(10-10)-oriented ordered Cd$_{0.5}$Mg$_{0.5}$O surface (space group #166), d$_{slab}$ = 5.4 Å by HSE03 → ionization energy 4.63 eV
TiPt$_{2}$S$_{2}$Se$_{4}$, 2D sheet by GGA-PBE (remark: doubtful) → ionization energy 5.43 eV
(11-20)-oriented ordered MgS$_{0.5}$Se$_{0.5}$ surface (space group #160), d$_{slab}$ = 8.3 Å by PBEsol+D3(BJ) → ionization energy 6.20 eV
(11-20)-oriented ordered MnS$_{0.5}$Te$_{0.5}$ surface (space group #160), d$_{slab}$ = 4.2 Å by GGA-PBEsol → ionization energy 4.57 eV
BaHCl, (100)-oriented film, approximately 9 Å thick, with Ca on the outermost Ba sites by GGA-PBEsol → ionization energy 5.91 eV
(010)-oriented LaSbO$_{4}$ surface (space group #60), d$_{slab}$ = 19.4 Å by r2SCAN meta-GGA → ionization energy 5.47 eV
WSeTe (space group P-3m1), sheet, 3 layers by DFT-LDA (remark: doubtful) → ionization energy 5.09 eV
(11-20)-oriented ordered CdSe$_{0.5}$Te$_{0.5}$ surface (space group #156), d$_{slab}$ = 6.8 Å by MS2 → ionization energy 5.76 eV
In$_{6}$Te$_{3}$SeS$_{2}$, 2D sheet by r2SCAN+D4 (remark: doubtful) → ionization energy 5.87 eV
SO$_{6}$I$_{2}$ (space group #15), 2D sheet, 2-layer by DFT-LDA → ionization energy 7.37 eV
(010)-oriented RbAgHfTe$_{3}$ surface (space group #11), d$_{slab}$ = 4.2 Å by GGA-PBEsol → ionization energy 5.23 eV
(100)-oriented monoclinic Y$_{2}$O$_{3}$ surface, d$_{slab}$ = 4.5 Å by GGA-PBEsol → ionization energy 5.09 eV
(11-20)-oriented In$_{2}$NAs surface (space group #160), d$_{slab}$ = 7.7 Å by r2SCAN meta-GGA → ionization energy 4.99 eV
(010)-oriented Li$_{3}$AuS$_{2}$ surface (space group #72), d$_{slab}$ = 11.2 Å by GGA-PBEsol → ionization energy 4.17 eV
Bi$_{3}$SbTe$_{6}$ (space group #6), 2D sheet, 2-layer by r2SCAN+D3(BJ) (remark: doubtful) → ionization energy 4.97 eV
ScInO3 (space group C2/m), (100) surface, 11.5 Å film by DFT-LDA → ionization energy 7.05 eV
ordered WS$_{1.5}$Se$_{0.5}$ (space group #10), 2D sheet, 2-layer by PBE0@PBE → ionization energy 5.50 eV
MnVSi2 (space group P21), (100) surface, 4.6 Å film by DFT-LDA → ionization energy 4.79 eV
matlockite-type BiOI, 2D sheet, 3-layer by PBE+D3 → ionization energy 6.28 eV
γ-SnF2 (space group P41212), (001) surface, 6.2 Å film by HSE06 hybrid DFT (remark: doubtful: the step to a band edge, which was taken from another method's bands, may not hold here) → ionization energy 6.53 eV
Br2NbSSe (space group P-1, No. 2), atomically thin sheet, 1-layer by DFT-LDA → ionization energy 5.30 eV
Sb$_{2}$Te$_{3}$ (space group #62), 2D sheet, 3-layer by DFT-LDA → ionization energy 4.51 eV
(110)-oriented zinc-blende BP surface (space group #216), d$_{slab}$ = 6.4 Å by GGA-PBEsol → ionization energy 5.78 eV
(110)-oriented Cs$_{2}$NaScF$_{6}$ surface (space group #225), d$_{slab}$ = 12.1 Å by DFT-LDA → ionization energy 8.05 eV
ordered In0.25Ga0.25Al0.5Sb (010) (space group Cm, no. 8), 6.6 Å slab by r2SCAN meta-GGA → ionization energy 4.94 eV
3R-MoSe$_{2}$ (space group #160), 2D sheet, 2-layer by DFT-LDA (remark: doubtful) → ionization energy 5.32 eV
(10-10)-oriented wurtzite GaAs surface (space group #186), d$_{slab}$ = 6.9 Å by HSE06@PBE → ionization energy 5.32 eV; vs experimental value: GaAs (F-43m): ionisation energy 5.47 eV (vacuum-cleaved surface)
Ga$_{2}$AlP$_{2}$Sb, (11-20)-oriented film, slab thickness of about 8 Å, indexed in the ordered cell, Sb atoms nearest the surface replaced with Bi by RPBE → ionization energy 4.73 eV
(110)-oriented AlAs surface, d$_{slab}$ = 8.1 Å by HSE06@PBE → ionization energy 5.77 eV; vs experimental value: AlAs (F-43m): ionisation energy 6 eV
ordered SnSe$_{0.5}$Te$_{0.5}$ (space group #11), 2D sheet, 2-layer by rev-vdW-DF2 → ionization energy 4.43 eV
Na2MgCl4 (space group Pbam), (100) surface, 10.3 Å film by HSE06@PBE → ionization energy 7.80 eV
(100)-oriented Al$_{3}$As$_{2}$Bi surface (space group #119), d$_{slab}$ = 10.4 Å by HSE06@PBE → ionization energy 4.85 eV